First-principles data

With r2SCAN meta-GGA, we obtain for Ag3 Ga2 In2 [No. 12] a perceptual lightness L* of 89, an a* coordinate in CIELAB color space of 0.00, a yellowness (b*) of -1 and a CIELAB chroma C* of 1.
Calculations on In3 La2 Mg6 [No. 189] with r2SCAN meta-GGA yield a perceptual lightness L* of 80, an a* coordinate in CIELAB color space of 1, a yellowness (b*) of 1 and a CIELAB chroma C* of 2.